Computed values

| Formula | System | Functional | Remark | Energy of the heaped or upright form less the flat-lying form [eV] |
|---|---|---|---|---|
| a 5-atom Ti cluster on bare Si(100), with buckled dimers (p(2×2)) | unreacted with the surface | rev-vdW-DF2 | the same calculation in r2SCAN+rVV10 missed its lab check; an atom lies within the surface; a larger cell may hold a lower, longer shape; rests on an intact structure that is metastable against reacting with the surface; the flat form isn't level | 0.85 |
| a 3-atom In cluster on Mo(110) | unreacted with the surface | DFT (PBEsol) | the same calculation in r2SCAN+rVV10 missed its lab check | 1.40 |
| 5-atom ruthenium nucleus on the clean RuAl(110) surface | unreacted with the surface | DFT (PBEsol) | the same calculation in r2SCAN+rVV10 missed its lab check | 0.81 |
| a 5-atom W cluster on bare TiC(100) | unreacted with the surface | r2SCAN+rVV10 | this method missed its lab check | -0.68 |
| a 3-atom W cluster on θ-TaN(0001), with a full layer of NH in the places of the next N | unreacted with the surface | DFT (PBEsol) | the same calculation in r2SCAN+rVV10 missed its lab check; rests on an intact structure that is metastable against reacting with the surface; an idealized termination | -3.19 |
| Pd_4 on clean α-Al$_{2}$O$_{3}$(0001) | unreacted with the surface | r2SCAN+rVV10 | this method missed its lab check; the flat form isn't level | 0.28 |
| gold cluster containing 3 atoms, supported on copper(111) | unreacted with the surface | RPBE | the same calculation in r2SCAN+rVV10 missed its lab check | 0.67 |
| Cu_6 cluster adsorbed on the α-cristobalite SiO$_{2}$(101) surface at a coverage of 4.9 single silanols/nm² | unreacted with the surface | HSE06+D3(BJ)//r2SCAN+rVV10 | the same calculation in r2SCAN+rVV10 missed its lab check; the flat form isn't level | -0.26 |
| ruthenium cluster containing 6 atoms, supported on silver(111) | unreacted with the surface | DFT (PBEsol) | the same calculation in r2SCAN+rVV10 missed its lab check; the program warned about an electronic state | -0.84 |
| a 4-atom Co cluster on Co(0001) | unreacted with the surface | r2SCAN+rVV10 | this method missed its lab check | 1.13 |
| adsorbed Rh2 cluster on the basal plane of monolayer 1T-PtSe$_{2}$ | unreacted with the surface | HSE06+D3(BJ)//r2SCAN+rVV10 | the same calculation in r2SCAN+rVV10 missed its lab check; rests on an intact structure that is metastable against reacting with the surface | 1.36 |
| 3-atom antimony nucleus on the clean GaN(10$\bar{1}$0) surface | unreacted with the surface | r2SCAN+rVV10 | this method missed its lab check | 1.25 |